{"formula": "hydroxylated (001) face of monoclinic-phase HfO2 bearing 7.6 bridging OH groups per square nanometer", "case": "F atom (bonded to Mo, and to Hf of the surface) of intact adsorbed MoF6, coverage 0.95 per nm²", "xc": "HSE06 ΔSCF on r2SCAN+rVV10 geometries", "remark": "its lab check passed, but had no case like this; at best metastable, as a reacted form is lower", "F 1s BE (vs. E_vac of the adsorbate-free surface, one-point calibration to experiment) [eV]": 690.07}